With r2SCAN meta-GGA, we obtain for AuCaMg₃ (#11) an Au quadrupolar coupling magnitude of 251 MHz and an Au NQR frequency ν_NQR (highest line) of 129 MHz. Calculations on RbS₂U (#166) with r2SCAN+rVV10 yield a S quadrupolar coupling magnitude of 0.256 MHz and a S NQR frequency ν_NQR (highest line) of 0.128 MHz. With r2SCAN meta-GGA, we obtain for Ba₂In₄IrNi (#38) an Ir quadrupolar coupling magnitude of 406 MHz and an Ir NQR frequency ν_NQR (highest line) of 203 MHz. Calculations on F₂MnO (#2) with r2SCAN+U+rVV10 yield an O quadrupolar coupling magnitude of 8.86 MHz and an O NQR frequency ν_NQR (highest line) of 2.66 MHz.